Computed values

Within PBEsol, the (010) AgTlTe surface in #62 (9.7 Å thin film) is found to have an ionization energy of 4.5 eV.
Within HSE06@PBE, a sheet of BiSbTe3 in R3m (2 layers) (remark: doubtful) is found to have an ionization energy of 4.8 eV.
Substitutional arsenic on the selenium site in a sheet of GaSe (12.5% As doping) was studied in PBE (remark: doubtful), where its ionization energy equals 5.5 eV.
the (100) Te8Se surface in #5 (7.4 Å thin film) was studied in PBE, where its ionization energy equals 4.8 eV.
Within PBE+D4, a sheet of Bi2TeSe2 in C2/m (2 layers) is found to have an ionization energy of 5.3 eV.
A nanosheet of Cr4O4Br3Cl was studied in PBE+U (remark: doubtful), where its ionization energy equals 6.1 eV.
A slab model of the (10-10) surface of CdTe (thickness ~12 Å, S replacing the outermost Te atoms) was studied in HSE06@PBE, where its ionization energy equals 5.9 eV.
the (010) GaAlSe3 surface in #9 (10.3 Å thin film) was studied in HSE06@PBE, where its ionization energy equals 6.6 eV.
The (10-10) surface of In2AlP3 in P-3m1 (6.6 Å film) was studied in r²SCAN, where its ionization energy equals 4.5 eV.
the (010) Ga4PAs3 surface in #8 (4.0 Å thin film) was studied in LDA, where its ionization energy equals 5.4 eV.
the (110) SnPbS2 surface in #123 (5.8 Å thin film) was studied in r²SCAN, where its ionization energy equals 4.4 eV.
Within PW91, a (10-10) film of ZnS (about 10 Å thick, with Te for the outermost S) is found to have an ionization energy of 4.2 eV.